Simulation summary

According to r2SCAN+rVV10, a vacuum-separated HfO2 (-111) slab containing 5 cation layers and constructed from the monoclinic structure (space group P21/c) (ε∥ = +3% (biaxial), no surface passivation) (remark: not checked against measurements) has an in-plane normal stress of the equally strained bulk along the 6.89 Å lattice vector (positive in tension) of 10.16 GPa, a tension-positive in-plane stress of the strain-matched bulk at right angles to the 6.89 Å cell edge of 12.26 GPa, a magnitude of the in-plane shear component of the bulk stress tensor at the same strain (x along the 6.89 Å cell vector) of 1.38 GPa, a tensile (+) or compressive (−) surface stress along the cell's 6.89 Å axis of 4.42 N/m, a surface stress component perpendicular to the 6.89 Å axis (positive in tension) of 2.42 N/m and a magnitude of the surface shear stress along the 6.89 Å cell edge of 0.01 N/m.